LDA gives Pt₃SSe₅ in P3m1, #156 (-1.5% [112̄0] uniaxial strain) a density of states within about 0.2 eV of the Fermi energy of 0.235 states/eV per atom. GGA-PBEsol predicts that Hf₃TiN₄ in R3̄m, #166 has a density of states within about 0.2 eV of the Fermi energy of 0.309 states/eV per atom.